{"formula": "NiCoHfSi2", "sg": "I-4m2", "case": "(100) face, 7.4-Å-thick slab", "xc": "PBEsol", "remark": "doubtful: the cells may differ in a second way, such as a distortion that only some of them made, so their differences needn't come from the stated change", "density of states N(E) averaged over approximately EF ± 0.2 eV [states/eV per atom]": 0.748}
{"formula": "Fe2TiO5", "sg": "Cmcm", "case": "(001) surface, 10.1 Å film", "xc": "PBE", "remark": "not the ground state; doubtful", "density of states N(E) averaged over approximately EF ± 0.2 eV [states/eV per atom]": 0.294, "spin polarization ratio near the Fermi energy [%]": -5.29}
{"formula": "Heusler Pd2LiGe", "sg": "Fm-3m", "case": "(110) face, 4.2-Å-thick slab", "xc": "PBE", "density of states N(E) averaged over approximately EF ± 0.2 eV [states/eV per atom]": 0.425}
{"formula": "AlPdLi2", "sg": "F-43m", "case": "(110) face, 10.8-Å-thick slab", "xc": "PBEsol", "remark": "doubtful", "density of states N(E) averaged over approximately EF ± 0.2 eV [states/eV per atom]": 0.390}
{"formula": "MoHfN2", "sg": "P-6m2", "case": "(11-20) face, 3.6-Å-thick slab", "xc": "PBE", "density of states N(E) averaged over approximately EF ± 0.2 eV [states/eV per atom]": 0.614}
{"formula": "SnCuNi2", "sg": "Ama2", "case": "(100) face, 6.4-Å-thick slab", "xc": "PBEsol", "density of states N(E) averaged over approximately EF ± 0.2 eV [states/eV per atom]": 0.642}
{"formula": "NiS", "case": "(001) film, thickness ~14 Å, Se replacing the outermost S atoms", "xc": "PBEsol", "density of states N(E) averaged over approximately EF ± 0.2 eV [states/eV per atom]": 0.736}
{"formula": "CrPd3Co2O6", "sg": "C2/m", "case": "(010) surface, 12.8 Å film", "xc": "PBEsol", "density of states N(E) averaged over approximately EF ± 0.2 eV [states/eV per atom]": 0.457, "spin polarization ratio near the Fermi energy [%]": 7.05, "maximum spin magnetic moment on a single atom [Bohr magnetons]": 2.156}